First-principles data

crystal & space group & case & method & absorber thickness for OD = 3 at λ = 193 nm [nm] & refractive index n of the film at 193 nm & Im(ñ) of the film at 193 nm \\
\hline
MoB-type tungsten monoboride & - & gap: HSE06 & r2SCAN, with independent particles & 40 & 2.45 & 2.59 \\
inverse Heusler Fe2CoSi & F-43m & gap: HSE06 & r2SCAN, with independent particles & 59 & 2.22 & 1.77 \\
anti-CdI2-type tantalum hemicarbide & - & gap: HSE06 & r2SCAN, with independent particles & 48 & 2.16 & 2.20 \\
In1 La2 N1 & Cmcm & gap: HSE06 & r2SCAN, with independent particles & 68 & 1.29 & 1.63 \\
Er2 In2 Ni1 Sn4 & Cmmm & gap: HSE06 & r2SCAN+rVV10, with independent particles & 50 & 1.01 & 2.26 \\
La3 O3 Se1 & R-3 & gap: HSE06 & r2SCAN+rVV10 with the gap of HSE06, with independent particles & 89 & 2.36 & 1.17 \\
As4 Fe1 Ni1 & P2/m & gap: HSE06 & r2SCAN, with independent particles & 46 & 1.21 & 2.39 \\
Ag1 Bi1 Pd3 & P21/m & gap: HSE06 & PBEsol, with independent particles & 66 & 1.48 & 1.64 \\
Ge1 Sc4 Te3 & Cmmm & gap: HSE06 & r2SCAN+rVV10, with independent particles & 62 & 1.89 & 1.70 \\
inverse spinel nickel ferrite & P4122 & gap: HSE06 & r2SCAN+U with the gap of HSE06, with independent particles & 79 & 2.04 & 1.34 \\
B1 Ni6 Si2 & P-62m & gap: HSE06 & r2SCAN, with independent particles & 49 & 2.13 & 2.12 \\
B6 Ca1 W2 & Immm & gap: HSE06 & r2SCAN, with independent particles & 57 & 2.19 & 1.84 \\
SrZnBi2 & I4/mmm & gap: HSE06 & r2SCAN, with independent particles & 61 & 0.81 & 1.88 \\
Ti3Co4Cu & R-3m & gap: HSE06 & r2SCAN, with independent particles & 51 & 0.94 & 2.23 \\
Ga1 O1 Sc3 & Pm-3m & gap: HSE06 & r2SCAN, with independent particles & 53 & 0.94 & 2.12 \\
dicalcium cuprate (Ca2CuO3) & Immm & gap: own & r2SCAN, with independent particles & 173 & 2.00 & 0.61 \\
Sb1 Sc2 Te1 & P63/mmc & gap: HSE06 & r2SCAN+rVV10, with independent particles & 53 & 1.77 & 2.04 \\
Ga2 Ni1 Se4 & P-3m1 & gap: own & r2SCAN, with independent particles & 55 & 2.07 & 1.90 \\
Ga2 Mn1 & P4/mmm & gap: HSE06 & r2SCAN, with independent particles & 45 & 1.37 & 2.43 \\
Re7B3 & P63mc & gap: HSE06 & r2SCAN, with independent particles & 40 & 2.13 & 2.59 \\
Pd1 Sb1 Zr1 & Pnma & gap: HSE06 & r2SCAN, with independent particles & 49 & 1.90 & 2.14 \\
Ba1 Mg4 Si3 & P4/mmm & gap: HSE06 & r2SCAN, with independent particles & 59 & 0.66 & 1.96 \\
Ti4CrBi2 & I4/mcm & gap: HSE06 & r2SCAN+rVV10, with independent particles & 47 & 1.23 & 2.34 \\
Ag1 Ba1 Ga6 & P4/mmm & gap: HSE06 & r2SCAN, with independent particles & 61 & 0.66 & 1.90 \\
Hg1 Rh4 Y3 & R-3m & gap: HSE06 & PBEsol, with independent particles & 49 & 1.49 & 2.22 \\
Y3ZrO & P4/mmm & gap: HSE06 & r2SCAN, with independent particles & 71 & 1.38 & 1.56 \\
Cr1 Mn1 Si2 & P21 & gap: HSE06 & r2SCAN, with independent particles & 42 & 2.91 & 2.39 \\
As8 Se3 & R-3m & gap: HSE06 & r2SCAN+D4, with independent particles & 52 & 0.79 & 2.18 \\
tetragonal Nb4N3 & - & gap: HSE06 & r2SCAN, with independent particles & 57 & 1.93 & 1.87 \\
Al1 Sc3 & P63/mmc & gap: HSE06 & r2SCAN, with independent particles & 48 & 1.53 & 2.24 \\
Ba1 Sb2 Zn2 & Pnma & gap: HSE06 & r2SCAN with the gap of HSE06, with independent particles & 54 & 0.98 & 2.09 \\
O4 Ru1 Sb1 & I41md & gap: own & r2SCAN, with independent particles & 84 & 2.46 & 1.23 \\